Computed values

InGa3Al2N6 (space group Pmm2), O substituting for N (site 2 of 4), 1 in 12 / LDA (remark: doubtful: it includes the strain energy of another functional's geometry) / substitution energy -1.39 eV
Mo2NiAl5 (space group P4/mmm), neutral Ni vacancy, 32-atom cell, from the pure elements / r2SCAN (remark: doubtful) / formation energy 1.24 eV
ScAl3Te6 (space group R3) / SCAN+rVV10 / hole mass (harmonic mean over directions) 0.324 m_e / energy of mixing from Sc2Te3 and Al2Te3 in the R-3 structure 29.18 meV/atom
indium gallium aluminum phosphide InGaAl4P6 (space group P3m1, no. 156), Al_In (q = 0), 48-atom supercell, referenced to the pure elements / r2SCAN / formation energy -1.00 eV
strontium scandium oxide Sr3Sc4O9 (space group R3, no. 146), Sn_Sc (site 2 of 4), 1/8 substitution / HSE06 (remark: doubtful: it includes the strain energy of another functional's geometry) / substitution energy 6.97 eV
Mg5In2Ga (space group I4/mmm), (100) surface, 8.9 Å film / r2SCAN / mean distance to the nearest neighbour 2.948 Å / distance between the film's outermost nuclei 7.388 Å / shortest distance between two atoms 2.807 Å
TiPdIn (space group P-62m) / vdW-DF (remark: doubtful) / net magnetic moment 0.08 μB per atom
barium ruthenium phosphide BaRuP (space group P4/nmm, no. 129), (101) face, 11.2 Å thick film / r2SCAN / work function 3.10 eV
trigonal Na3InCl6 (0001) (space group P-31c, no. 163), 6.2 Å thick film / HSE06 / ionization potential 7.78 eV
Mo-Pt compound Mo5Pt4 (space group I4/mmm, no. 139), (110) face, 11.8 Å thick film / HISS (remark: doubtful: it includes the strain energy of another functional's geometry) / surface energy 2.33 J/m²
Mn-Au-Sn compound MnAu2Sn6 (space group Immm, no. 71), (001) face, 7.1 Å thick film / optB88-vdW / net magnetic moment 0.27 μB per atom
Hf5Sn4 (space group P63/mcm), neutral Sn vacancy (8-fold site), 36-atom cell, Hf-rich / PBEsol / formation energy -0.08 eV
InGaSSe (space group Pmn21, no. 31), Ga_In (q = 0), 32-atom supercell, referenced to the pure elements / PBEsol / formation energy 0.02 eV
InAl2As3 (space group Cm) / r2SCAN-L / mean electron effective mass 0.10 electron masses
Pd2GeSi (110) (space group P4mm, no. 99), 4.8 Å thick film / HISS / density of states within about 0.2 eV of the Fermi level 0.118 states/eV per atom
barium iridium oxide Ba8IrO2 (space group P-1, no. 2), C_i (q = 0), 33-atom supercell, referenced to the pure elements / r2SCAN / formation energy 1.48 eV
hafnium zirconium nitride Hf5Zr2N2 (space group C2/m, no. 12), (010) face, 4.4 Å thick film / HSE06 / work function 3.37 eV
Ba2SbTe5 (space group I4mm, no. 107), Sn_Sb, 1/4 substitution / optB88-vdW (remark: doubtful: it includes the strain energy of another functional's geometry) / substitution energy -0.30 eV
ZrTiMoCu (space group F-43m) / r2SCAN / density of states within about 0.4 eV of the Fermi level 0.739 states/eV per atom
In5P3Sb2 (100) (space group C2, no. 5), 9.7 Å thick film / HSE06 / electron affinity 3.13 eV
2H-BaNiO3 (space group P63/mmc), Ti substituting for Ni, 1 in 6 / mTASK / calculated widest gap near the Fermi level 2.137 eV / calculated gap between filled and empty levels 2.137 eV
niobium selenide Nb5Se4 (space group I4/m, no. 87), Ta_Nb (12-fold site), 1/15 substitution / optB88-vdW (remark: doubtful: the average over energy may be far from the value at the Fermi level itself, and can even change the other way) / density of states within about 0.4 eV of the Fermi level 0.573 states/eV per atom
lithium zinc silicide Li2ZnSi (space group F-43m, no. 216), (110) face, 4.2 Å thick film / LDA (remark: doubtful: it includes the strain energy of another functional's geometry) / surface energy 0.85 J/m²
Ti2TaMoPt4Al8 (space group Fmm2, no. 42) / HSE06 / calculated band gap 0.00 eV